First-principles data

With PBE, we obtain for a V_Pb⁰ center (next to 4 Si) in Pb3Si2C (I-4m2) (cell size N_atoms = 30) an electronic density of states near the Fermi level (within about 0.4 eV) of 0.260 states/eV per atom.
Calculations on a Pb_Sn center (site 6 of 6) in AuCu2Sn3 (Cm) (8.33% Pb doping) with PBEsol yield an electronic density of states near the Fermi level (within about 0.4 eV) of 0.361 states/eV per atom.
Calculations on MoNbS2Se2 (P3m1) with r2SCAN+D3(BJ)-ATM yield an electronic density of states near the Fermi level (within about 0.4 eV) of 0.369 states/eV per atom.
Calculations on a Sb_As center (site 1 of 2) in Sn4As3 (R-3m) (1 of 12 replaced) with PBEsol yield an electronic density of states near the Fermi level (within about 0.4 eV) of 0.353 states/eV per atom.
Calculations on O substituting for N (site 4 of 4) in WMoN2 (P3m1) (25% O) with PBEsol yield an electronic density of states near the Fermi level (within about 0.4 eV) of 0.502 states/eV per atom.
With r2SCAN, we obtain for sederholmite (NiSe) an electronic density of states near the Fermi level (within about 0.4 eV) of 0.676 states/eV per atom.
Calculations on an Al_Pt center (site 1 of 2) in Ti2Pt3Se10 (P-3m1) (11.1% Al doping) with PBE+D3(BJ) yield an electronic density of states near the Fermi level (within about 0.4 eV) of 0.310 states/eV per atom.
Calculations on a N_i⁰ center in Hf2CO (R-3m) (cell size N_atoms = 28) with PBEsol yield an electronic density of states near the Fermi level (within about 0.4 eV) of 0.228 states/eV per atom.